formula	symmetry	system	functional	result	experimental value
PdPt3Ge4	No. 6	-	DFT-LDA	calculated VBM–CBM gap 0.0 eV	-
Nb2MoN3	No. 187	-	WC	density of states N(E) averaged over approximately EF ± 0.2 eV 0.376 states/eV per atom	-
Mn3GaN	No. 221	FM ordering	DFT (PBE)	density of states N(E) averaged over approximately EF ± 0.4 eV 0.731 states/eV per atom; spin polarization ratio near the Fermi energy -18.38 %; largest on-site spin moment 0.934 μ_B	Mn3GaN (cubic, Pm-3m): ordered moment = 2.34 μB (for Mn, 4.2 K)
SnC2Si9	No. 143	under biaxial strain of -2% in the (0001) plane	GFN1-xTB (tight binding)	volume 18 Å³ per atom	-